With r2SCAN meta-GGA, we obtain for La$_4$MgN$_4$Zn (Cmmm, orthorhombic) an average distance from Zn to its 2 nearest neighbors of 2.060 angstrom.
Calculations on CdO$_2$Sr$_2$Te$_2$Zn (Cm, monoclinic) with HSE06 hybrid DFT yield an average distance from Zn to its 2 nearest neighbors of 1.944 angstrom and an average distance from Cd to its 2 nearest neighbors of 2.197 angstrom.